Calculated properties

Nb5Tc4Ir in P4/mmm was studied in r²SCAN, where its net spin moment equals 0.00 μB per atom.
TaAg2Al5 in Pmma was studied in r²SCAN, where its net spin moment equals 0.00 μB per atom.
Cu15Sb4BSe20 in I-4 was studied in r²SCAN, where its net spin moment equals 0.00 μB per atom.
Within r²SCAN+U, GeMoO5 in Cmcm is found to have a net spin moment of 0.00 μB per atom.
Within r²SCAN, HfFeAl in Imma is found to have a net spin moment of 0.47 μB per atom.
NaYP2S6 in P-1 was studied in r²SCAN, where its net spin moment equals 0.00 μB per atom.
PdAsSe in P213 was studied in r²SCAN, where its net spin moment equals 0.00 μB per atom.
Na(NH3)I in P21/m was studied in r²SCAN+rVV10, where its net spin moment equals 0.00 μB per atom.
Within r²SCAN, Cs4BaCaH8 in Cmmm is found to have a net spin moment of 0.00 μB per atom.
Within r²SCAN+rVV10, Bi15MoAs8S12 in P3m1 (remark: the magnetic order is undecided) is found to have a net spin moment of 0.08 μB per atom.
Within r²SCAN, Rh2ZrSn in I4/mmm is found to have a net spin moment of 0.00 μB per atom.
NaSr6O6(O2) in P21/m was studied in r²SCAN, where its net spin moment equals 0.00 μB per atom.
Within r²SCAN+U, orthorhombic CaTiO3 in Pnma is found to have a net spin moment of 0.00 μB per atom.
CdCoS2 in R-3m was studied in r²SCAN+rVV10 (remark: the magnetic order is undecided), where its net spin moment equals 0.00 μB per atom.
Within r²SCAN, Mg5Zn11O(OH)15F15 in P1 is found to have a net spin moment of 0.00 μB per atom.
Within r²SCAN+rVV10, Ta2Co2GaSb in I-42d is found to have a net spin moment of 0.00 μB per atom.